Computed values

At the r²SCAN+rVV10 level, the reaction O-SiHCl2* + OH → O-SiHCl(OH)* + Cl (ligand's substitution by a radical; following O-H* + SiHCl3 → O-SiHCl2* + HCl; the grafted Si is bonded to one O of the surface) on α-cristobalite SiO2(101) with 4.9 single silanols per nm² (1.63 nm² cell) (remark: not checked against measurements; an electron probably moves on adsorption; the surface has already gained unpaired spins) shows a pre-reaction adsorption energy, negative when bound of -1.27 eV.

According to RPBE ΔSCF on r²SCAN+rVV10 geometries, an In atom (bonded to 3 C, and to 3 Cu of the surface) of intact adsorbed InCp on clean Cu(111) surface (at a coverage of 1.14/nm²) (remark: its lab check passed, but had no case like this; its calibration, in a metal, may not carry over) has a binding energy of the In 3d5/2 photoemission line (zero at the Fermi level, calibrated using one measured line) of 444.30 eV.

At the DFT-PBEsol level, Ge (P63/mmc) (hexagonal-diamond structure, in tension along [0001], other stresses relaxed) (remark: the same calculation in r2SCAN missed its lab check) shows a tensile σ_ideal (first true-stress peak) of 14.0 GPa.

According to DFT (r2SCAN), an O atom (bonded to 4 In at 2.06 to 2.36 Å) in amorphous In-Ga oxide (In:Ga = 2:1) (defect-free, quenched sample 3) (remark: such values missed their lab check; a learned potential made the glass) has a ¹⁷O quadrupole coupling C_Q (eQV_zz/h) of 2.60 MHz and an EFG asymmetry parameter η of 0.62.

According to rev-vdW-DF2, SiH₄* dissociation to SiH₃* + H* on the (110) face of Si-terminated Mo₃Si carrying 3.0 CO per nm² (slab cell with a surface area of 1.35 nm²) has a d(Si–H) at the transition state for the bond being cleaved of 2.34 Å, a magnitude of the TS imaginary frequency with the slab atoms held fixed of 498 cm^-1, a Q_ads^TS (Bader, net) of -0.44 e and an E_ZPE(TS) − E_ZPE(IS) of -0.07 eV.

According to RPBE//rev-vdW-DF2, the loss of one F atom from adsorbed AlHF₂ to the Ir(111) surface, leaving AlHF* and F* (remark: a bond is so stretched that an adsorbate may be little more than its pieces; no saddle was found on the path) has a maximum energy along the proposed reaction path, relative to the adsorbed reactant of 1.11 eV.

At the HSE06 on r²SCAN geometries level, an O atom (neighbours Zn at 1.97 Å (which has 4 O), Zn at 2.01 Å (4 O), Zn at 2.01 Å (4 O), Zn at 2.10 Å (4 O); 2.02 Å from the defect) at an O vacancy (charge +2; the missing O was bonded to 4 Zn; nearest metals Zn at 1.9 Å, Zn at 2.0 Å, Zn at 2.1 Å, Zn at 2.9 Å and Zn at 3.3 Å) in amorphous In-Zn oxide (In:Zn = 1:5) (remark: such values missed their lab check; a learned potential made the glass) shows a ¹⁷O quadrupole coupling C_Q (eQV_zz/h) of 1.87 MHz and an EFG asymmetry parameter η of 0.89.

According to r²SCAN ΔSCF on r²SCAN+rVV10 geometries, a C atom (bonded to O and Co, and to Ru of the surface; one of 2 alike) of intact adsorbed dicobalt hexacarbonyl tert-butylacetylene on bare, unpassivated (110) RuAl (at a coverage of 1.00/nm²) (remark: not checked against measurements; partly dissociated, with a bond stretched by over 18%; at best metastable, as a reacted form is lower) has a core-level C 1s binding-energy shift (relative to C bonded to O and Co in gaseous CCTBA, a mean over 6 such atoms, after adding the adsorbate-free surface's work function) of -3.27 eV, an initial-state part of the C 1s shift (relative to C bonded to O and Co in gaseous CCTBA, a mean over 6 such atoms, after adding the adsorbate-free surface's work function) of -0.35 eV and a final-state (screening) part of the C 1s shift (relative to C bonded to O and Co in gaseous CCTBA, a mean over 6 such atoms, after adding the adsorbate-free surface's work function) of -2.92 eV.

At the r²SCAN+rVV10 on rev-vdW-DF2 geometries level, an ordered monolayer of the carboxylic acid C13H23F3O2 (R-COOH → RCOO* + ½ H2, R = 12,12,12-trifluorododecyl) on bare Rh(111) surface (molecular coverage 4.02 nm⁻², 1 per periodic cell) (remark: this kind of calculation missed its lab check; such changes were mostly too negative) shows a ΔWF upon coating of -0.15 eV.

According to RPBE//rev-vdW-DF2, CH₃CH₂I* dissociation to CH₂CH₂I* + H* on PF₃/Mo(110) with 3.6 PF₃ species/nm² (slab cell with a surface area of 1.12 nm²) (remark: the clean surface's value is doubtful; the saddle is mainly another motion than the bond's breaking; further bonds break past the saddle) has a change in transition-state energy from the clean surface, with both energies relative to the gas of 0.24 eV.

At the DFT (r2SCAN) level, Ta on W's site in amorphous W39Si23N38 (mean over sites) (remark: a learned potential made the glass) shows a Bader charge on the Ta atom of 1.45 e, a Bader volume of Ta of 13.4 Å3, a magnetic moment of the tantalum atom, m(Ta) of 0 μ_B and a nearest-neighbour distance from Ta of 2.08 Å.

At the DD-RSH-CAM level, Znᵢ in GaAlSb₂ (P4̄m2, no. 115) (alloy with ordered site occupancies) shows a nearest-neighbor Zn-Ga distance (charge state +1) of 2.75 Å and a nearest-neighbor Zn-Al distance (charge state 0) of 2.70 Å.

At the r²SCAN+rVV10 level, polar Pca2₁ Hf₀.₅Zr₀.₅O₂ containing Ba on 6.25% of cation sites together with compensating O-site vacancies on 3.12% of O sites (epitaxially strained to the (001) plane of the polar phase at -2% biaxial strain, in its own lowest-energy orientation, single Hf₁₅Zr₁₅Ba₂O₆₂ SQS) (remark: not checked against measurements) shows a pseudocubic lattice parameter, shortest axis of 4.934 Å, an intermediate pseudo-cubic cell parameter of 5.191 Å and a pseudocubic long-axis length of 5.316 Å.

At the r²SCAN+rVV10 level, the reaction Fe* + 2 Hhfac(g) → Fe(hfac)2(g) + H2(g) at the added Fe atom (originally bonded to 4 Fe) on Fe(110) with a single adatom (1.44 nm² slab cell) (remark: not checked against measurements) shows an overall ΔE per removed atom of -0.95 eV.

According to r²SCAN on r²SCAN+rVV10 geometries, one He atom in amorphous phase of SnO₂ (most favorable site in one cell, center to nearest glass atom 1.52 Å before insertion, shortest contact after insertion 2.33 Å for He–O) (remark: not checked against measurements; a learned potential made the glass; bonds of the glass change) has an energy of solution from the gas phase (negative if energetically favourable) of 0.40 eV.

At the LAK on r²SCAN geometries level, a Ga atom (bonded to 4 O; 3.96 Å from the defect) at an O vacancy (charge 0; the missing O was bonded to 3 Ga; nearest metals Ga at 1.4 Å, Ga at 1.9 Å, Ga at 2.7 Å, Zn at 3.2 Å and Ga at 3.5 Å) in amorphous ternary oxide containing gallium and zinc in a mole ratio of 2 to 1 (remark: such values missed their lab check; a learned potential made the glass) shows a C_Q (e²qQ/h) of ⁷¹Ga of 14.2 MHz.

According to HSE06 on r²SCAN geometries, rhombohedral InGaZnO₄ (R3m) with Br substituting for 2.78% of the O (1.4×10²¹ dopants per cm³) (Ga and Zn each in their own layers, supercell of neutral dopants, m dopant site with 1 Ga and 3 Zn nearest neighbors, lattice constants from undoped r2SCAN, SOC not included) (remark: not checked against measurements) has a number of conduction electrons per impurity atom of 1 and a calculated host bandgap before doping of 2.995 eV.

According to PBE0-D3(BJ)/SMD//B3LYP-D4, hydrolysis of Si(OSiH₃)(OH)F–OSiH₃ (a cluster mimicking SiO₂) at the Si–O bond promoted by NH₃(aq) (3 additional explicit water molecules, 1 M etchant, associative mechanism) (remark: this method missed its lab check) has a largest free energy barrier at 25 °C measured from the reactants or any preceding minimum of 50.2 kJ/mol and a base-10 logarithm of the per-bond Eyring rate in s⁻¹ at 25 °C and an etchant concentration of 1 mol L⁻¹ of 4.0.

According to transition-state theory with Eckart tunneling on ωB97M-V//ωB97X-D3(BJ), the gas-phase formation of WO(OH)₄ and HF from WO(OH)₃F and H₂O by protonolysis (remark: this method missed its lab check on rates) has a log10 rate constant (cm3 molecule-1 s-1, 100 °C, high-P limit) of -16.4, a log10 rate constant (cm3 molecule-1 s-1, 200 °C, high-P limit) of -15.8, a log10 rate constant (cm3 molecule-1 s-1, 300 °C, high-P limit) of -15.4 and a log10 rate constant (cm3 molecule-1 s-1, 400 °C, high-P limit) of -15.1.

At the hybrid DFT (HSE06) level, a vacancy of Al next to interstitial H in theta-Al2O3 (C2/m) (charge 0, spin 1, on the Al site with 4 O at a mean 1.77 Å, about C1 symmetry, nucleus: O with 2 Al at 1.90 Å, with the most spin) shows a ¹⁷O hyperfine coupling (Axx + Ayy + Azz)/3 of -23.3 MHz, a uniaxial hyperfine constant b of the oxygen-17 nucleus (A∥ = a + 2b) of -66.7 MHz, a ¹⁷O quadrupolar coupling constant CQ of -15.6 MHz, an EFG asymmetry parameter η of 0.23, an integrated spin magnetization in the atom's Voronoi volume of 0.907 electrons and a Ns↑ − Ns↓ in the atom's PAW sphere of 0.013 electrons.

At the HSE06 on r²SCAN geometries level, an O atom (bonded to 3 Ga; 3.19 Å from the defect) at an O vacancy holding one H (charge -1; as H on metal; the missing O was bonded to 1 In and 2 Ga; nearest metals In at 1.8 Å, Ga at 1.8 Å, Ga at 2.4 Å, Ga at 3.2 Å and Ga at 3.3 Å) in amorphous phase of In-Ga-Zn-O with 1:4:1 cation stoichiometry (remark: such values missed their lab check; a learned potential made the glass; metals trap two of the electrons, and in HSE06 such forms are almost never as stable as charge +1) shows a ¹⁷O quadrupole coupling C_Q (eQV_zz/h) of 3.79 MHz.

At the HISS level, Ti_Hf in HfZrO₄ (Pc, no. 7) (spin-polarized, total moment 2 μB at charge state +2 and 1 μB at charge state +1) (remark: the same atoms are lower as another defect; such values missed their lab check) shows a structural relaxation energy of the q = +2 state from the atomic positions of the q = +1 state of 1.45 eV, a dimensionless Huang–Rhys coupling constant S for the defect relaxing in charge state +2 from its charge +1 geometry of 37, an effective vibrational energy ħΩ of the charge +2 state along the +2/+1 configuration coordinate of 34 meV, a structural relaxation energy of the q = +1 state from the atomic positions of the q = +2 state of 1.48 eV, a dimensionless Huang–Rhys coupling constant S for the defect relaxing in charge state +1 from its charge +2 geometry of 37 and an effective vibrational energy ħΩ of the charge +1 state along the +2/+1 configuration coordinate of 35 meV.

According to binary-encounter-Bethe (BEB) theory on G0W0 levels//ωB97X-D3(BJ), gaseous SiMe2(NH2)2 (name: diaminodimethylsilane) (remark: not checked against measurements) has a Maxwell-averaged electron ionisation rate coefficient ⟨σv⟩ at Te = 2 eV of 3.9e-16 m³/s, a Maxwell-averaged electron ionisation rate coefficient ⟨σv⟩ at Te = 3 eV of 3.1e-15 m³/s, a Maxwell-averaged electron ionisation rate coefficient ⟨σv⟩ at Te = 5 eV of 2.1e-14 m³/s and a Maxwell-averaged electron ionisation rate coefficient ⟨σv⟩ at Te = 10 eV of 1.1e-13 m³/s.

According to PBE0-D3(BJ)/SMD//B3LYP-D4 with no outer waters, the aqueous equilibrium [Ge(OH)6]²⁻ + C6H6O3 ⇌ [Ge(C6H5O3)(OH)5]²⁻ + H2O (ligand, in any protonation state: maltolate) (remark: not checked against measurements, and ωB97M-V/SMD's mean absolute error on binding constants is 9.3 log units) has a log K at 25 °C of 1.7.